Calculated properties

Task: estimate the r2SCAN result for B15C24N13 in P-6, No. 174.
Answer: magnetic moment 0.00 μB/atom

Task: estimate the HSE06 result for SnV2O7 in Pa-3, No. 205.
Answer: calculated band gap 4.28 eV

Q: What does r2SCAN give for chalcopyrite InGaP2 in I-42d, No. 122?
A: The electronic permittivity by r2SCAN is 9.60.

Q: What does r2SCAN give for Mn9Ag2Al5 in P4/mmm, No. 123?
A: The density is 5.98 g/cm³, the energy above competing phases is 61 meV/atom, the cohesive energy is 3.45 eV/atom and the states at Fermi level is 0.66 per eV per atom.

Task: estimate the r2SCAN result for H in an interstitial position (H(i)) in Nb5C2 in C2/c, No. 15.
Answer: binding energy of one added H atom 0.72 eV, volume that one added H atom takes up 1.0 Å³ and change of the cell's net moment with one H atom added 0.00 μB

Task: estimate the r2SCAN+rVV10 result for PdAuBi3 in Pm, No. 6.
Answer: shear modulus 14 GPa and Young's modulus 38 GPa

Q: What does r2SCAN give for the (0001) surface of Re2Pd3 in R-3m, No. 166?
A: The work function is 4.22 eV.

Q: What does r2SCAN give for KMn4Se8 in R-3m, No. 166?
A: The volume is 23.6 Å³/atom.